DFT results

According to rVV10, Pt3Se4Te2 in P3m1, no. 156 (uniaxial strain ∥ [11-20]: +0.8%) has a mean density of states in a window of roughly ±0.2 eV centred on EF of 0.352 states/eV per atom, a strain energy per atom of 0.495 meV per atom and a uniaxial stress (tension positive) of 0.835 GPa.
According to HSE, HfW5Ga2 in P-4m2, no. 115 (remark: doubtful) has a mean density of states in a window of roughly ±0.2 eV centred on EF of 0.254 states/eV per atom.
At the PBEsol+U level, Gd3AlC in Pm-3m (-3.6% biaxial strain in the (001) plane, other dimensions held) shows a mean density of states in a window of roughly ±0.2 eV centred on EF of 0.563 states/eV per atom, a spin polarization P close to the Fermi level of -17.20 %, a max. atomic spin moment ms of 6.918 μB, a strain energy per atom of 40.76 meV per atom and a mean in-plane stress (negative in compression) of -8.167 GPa.
According to r²SCAN, PdNiGe in P4/nmm, no. 129 (uniaxial [001] strain of +1%, laterally clamped) has a mean density of states in a window of roughly ±0.2 eV centred on EF of 0.167 states/eV per atom, an orientationally averaged unscreened plasma frequency of 3.334 eV, an intraband plasma frequency ωp (E ∥ ab) of 3.376 eV, a bare c-axis plasma frequency ωp,c of 3.249 eV, a ρ0λ averaged over transport directions of 28.28 10⁻¹⁶ Ω m² and an in-plane ρ0 × λ (⊥ c) of 26.76 10⁻¹⁶ Ω m².
At the LDA level, LaRhIn2 in Cmcm, no. 63 shows a mean density of states in a window of roughly ±0.2 eV centred on EF of 0.458 states/eV per atom.
According to HSE12, CaZnAl in F-43m, no. 216 has a mean density of states in a window of roughly ±0.2 eV centred on EF of 0.687 states/eV per atom and a mean magnitude of the group velocity on the Fermi surface of 4.678 10⁵ m/s.
At the HSE level, In3NAs2 in P3m1, no. 156 (uniaxial strain ∥ [0001]: +3%) shows a mean density of states in a window of roughly ±0.2 eV centred on EF of 0.108 states/eV per atom.
At the r²SCAN level, Cd2Y in Fd-3m (on the lattice of Mg2Y) shows a mean density of states in a window of roughly ±0.2 eV centred on EF of 0.869 states/eV per atom, an orientationally averaged unscreened plasma frequency of 4.133 eV and a ρ0λ averaged over transport directions of 13.82 10⁻¹⁶ Ω m².
At the HISS level, ordered Zr0.5Ti0.5NiGe2 in P4mm, no. 99 (external pressure of 15 GPa) shows a mean density of states in a window of roughly ±0.2 eV centred on EF of 0.341 states/eV per atom.
According to HSEsol, Ru2Al3 in I4/mmm, no. 139 has a mean density of states in a window of roughly ±0.2 eV centred on EF of 0.172 states/eV per atom.
At the r²SCAN level, ordered AlSb0.75As0.25 in R-3m, no. 166 (external pressure of 6 GPa) shows a mean density of states in a window of roughly ±0.2 eV centred on EF of 0.362 states/eV per atom.
At the LDA (VWN)+SOC level, PtZn2 in P-3m1, no. 164 (at the lattice parameters of PtAu2) shows a mean density of states in a window of roughly ±0.2 eV centred on EF of 0.484 states/eV per atom and a mean magnitude of the group velocity on the Fermi surface of 6.758 10⁵ m/s.
According to LAK, 2H-NbS2 in P63/mmc (+6.75% shear strain between [1-100] and [0001]) has a mean density of states in a window of roughly ±0.2 eV centred on EF of 0.895 states/eV per atom.
According to HSE, Ti2ZnSn in I4/mmm, no. 139 has a mean density of states in a window of roughly ±0.2 eV centred on EF of 0.507 states/eV per atom, a mean magnitude of the group velocity on the Fermi surface of 5.008 10⁵ m/s, an arithmetic mean of the Voigt and Reuss shear moduli of 72.80 GPa, a polycrystalline Young's modulus (Hill) of 181.1 GPa, an elastic constant C11 of 187.9 GPa and an elastic constant C12 of 86.35 GPa.
According to HSE, manganese in R-3m, no. 166 (external pressure of 5 GPa) (remark: doubtful: the cells may differ in a second way, such as a distortion that only some of them made, so their differences needn't come from the stated change) has a mean density of states in a window of roughly ±0.2 eV centred on EF of 0.839 states/eV per atom and a mean magnitude of the group velocity on the Fermi surface of 3.783 10⁵ m/s.
At the GGA-PBEsol level, WTiSi3C5 in P3m1, no. 156 (uniaxial [11-20] strain of -2.4%, laterally clamped) (remark: doubtful: the cells may differ in a second way, such as a distortion that only some of them made, so their differences needn't come from the stated change) shows a mean density of states in a window of roughly ±0.2 eV centred on EF of 0.246 states/eV per atom, a strain energy per atom of 4.900 meV per atom and a uniaxial stress (tension positive) of -8.412 GPa.
At the WC level, palladium in Fm-3m, no. 225 shows a mean density of states in a window of roughly ±0.2 eV centred on EF of 2.294 states/eV per atom, a mean magnitude of the group velocity on the Fermi surface of 2.886 10⁵ m/s, an orientationally averaged unscreened plasma frequency of 7.252 eV and a ρ0λ averaged over transport directions of 4.177 10⁻¹⁶ Ω m². Experimentally, it has a plasma energy of 6.5 eV (crystalline, Drude fit).
At the LDA level, La2Ag3Cu in Cm, no. 8 shows a mean density of states in a window of roughly ±0.2 eV centred on EF of 0.735 states/eV per atom.
At the LDA level, LuZrPd2Sb2 in P-3m1, no. 164 shows a mean density of states in a window of roughly ±0.2 eV centred on EF of 0.538 states/eV per atom.
According to r²SCAN+D3(BJ)-ATM, MgNbPt2 in P4/mmm, no. 123 has a mean density of states in a window of roughly ±0.2 eV centred on EF of 0.366 states/eV per atom and a mean magnitude of the group velocity on the Fermi surface of 6.275 10⁵ m/s.
At the HSE level, zirconium monogermanide in Cmcm, no. 63 ((001) in-plane biaxial strain of -3%) shows a mean density of states in a window of roughly ±0.2 eV centred on EF of 0.273 states/eV per atom, a mean magnitude of the group velocity on the Fermi surface of 4.387 10⁵ m/s, a strain energy per atom of 27.11 meV per atom and a mean in-plane stress (negative in compression) of -8.102 GPa.
According to HSE, alpha-tantalum has a mean density of states in a window of roughly ±0.2 eV centred on EF of 1.065 states/eV per atom and a mean magnitude of the group velocity on the Fermi surface of 7.108 10⁵ m/s.
According to r²SCAN, Co2PdSn4 in R-3m has a mean density of states in a window of roughly ±0.2 eV centred on EF of 0.567 states/eV per atom.
According to r²SCAN, CaPt4Ag in F-43m, no. 216 has a mean density of states in a window of roughly ±0.2 eV centred on EF of 0.528 states/eV per atom, an orientationally averaged unscreened plasma frequency of 4.646 eV and a ρ0λ averaged over transport directions of 13.59 10⁻¹⁶ Ω m².